DFT results

crystal & space group & case & method & remark & result \\
\hline
4H-SiC & P63mc & interstitial Rh, 4H polytype, charge +1, spin 1, about C3v symmetry, nucleus: Si with 4 C at 1.85 to 1.88 Å, 4.0 Å from the atom with the most spin, mean of 3 alike & r2SCAN on HSE06 geometries & the ground state is unsure & spin-up minus spin-down electron count in the atom's Voronoi cell 0.033 electrons \\
HfZrO4 & Pc & Mg on Hf's site next to a vacancy of O, polar orthorhombic phase, Hf and Zr in alternate (001) planes, charge +1, spin 1/2, on the O site with 2 Hf and 1 Zr at a mean 2.11 Å, about C1 symmetry, nucleus: Hf with 7 O at 2.03 to 2.28 Å, 3.16 Å from the atom with the most spin & DFT-HSE06 & this charge is never the stable one & spin-up minus spin-down electron count in the atom's Voronoi cell -0.004 electrons; d-projected spin magnetization within the atom's PAW sphere -0.003 electrons \\
monoclinic HfO2 & P21/c, No. 14 & (C_O–Zr_Hf) defect complex, charge +3, spin 1/2, on the O site with 3 Hf at a mean 2.08 Å, about C1 symmetry, nucleus: Hf with 6 O at 2.03 to 2.28 Å and 1 C at 2.45 Å, 2.45 Å from the atom with the most spin & PBEsol on HSE06 geometries & - & spin-up minus spin-down electron count in the atom's Voronoi cell 0.055 electrons \\
diamond cubic Si & Fd-3m, No. 227 & (Zn_Si–Cr_i) defect complex, charge 0, spin 2, about Cs symmetry, nucleus: Si with 4 Si at 2.33 to 2.36 Å, 4.86 Å from the atom with the most spin, mean of 2 alike & DFT-HSE06 & - & spin-up minus spin-down electron count in the atom's Voronoi cell 0.007 electrons; spin-up minus spin-down s occupation in the atom's PAW sphere 0.002 electrons; integrated p spin density inside the atomic PAW sphere -0.001 electrons; d-projected spin magnetization within the atom's PAW sphere 0.001 electrons \\
alpha-Al2O3 & R-3c, No. 167 & (Ga_Al–La_Al) defect complex, charge +2, spin 1, about C1 symmetry, nucleus: La with 10 O at 2.14 to 3.01 Å, part of the defect, 4.19 Å from the atom with the most spin & DFT-HSE06 & - & spin-up minus spin-down electron count in the atom's Voronoi cell 0.042 electrons; spin-up minus spin-down s occupation in the atom's PAW sphere 0.004 electrons; integrated p spin density inside the atomic PAW sphere 0.025 electrons; d-projected spin magnetization within the atom's PAW sphere 0.012 electrons; atomic f spin population ρ_f (PAW sphere) 0.004 electrons \\
monoclinic ZrO2 & - & point defect Mo_Zr, charge 0, spin 1, about C1 symmetry, nucleus: Zr with 7 O at 2.06 to 2.26 Å, 3.45 Å from the atom with the most spin & PBEsol on HSE06 geometries & - & spin-up minus spin-down electron count in the atom's Voronoi cell 0.007 electrons \\
wurtzite AlN & P63mc & Sc on Al's site next to a vacancy of N, charge -2, spin 1/2, about C1 symmetry, nucleus: Sc with 3 N at 2.13 to 2.18 Å, part of the defect and with the most spin & PBEsol on HSE06 geometries & - & spin-up minus spin-down electron count in the atom's Voronoi cell 0.329 electrons \\
zinc-blende InP & F-43m & Si on In's site next to a vacancy of P, charge +1, spin 1/2, about Cs symmetry, nucleus: In with 3 P at 2.59 to 2.67 Å and 1 In at 3.22 Å, 4.13 Å from the atom with the most spin, mean of 2 alike & DFT-HSE06 & - & spin-up minus spin-down electron count in the atom's Voronoi cell 0.025 electrons; spin-up minus spin-down s occupation in the atom's PAW sphere 0.008 electrons; integrated p spin density inside the atomic PAW sphere 0.007 electrons; d-projected spin magnetization within the atom's PAW sphere 0.003 electrons \\
zinc-blende SiGe & F-43m, No. 216 & (B_Si–F_i) defect complex, an ordered alloy, charge -1, spin 1/2, about C3v symmetry, nucleus: Si with 4 Ge at 2.36 to 2.40 Å, 2.36 Å from the atom with the most spin, mean of 3 alike & r2SCAN on HSE06 geometries & this charge is never the stable one; probably depends on the cell's size & spin-up minus spin-down electron count in the atom's Voronoi cell 0.042 electrons \\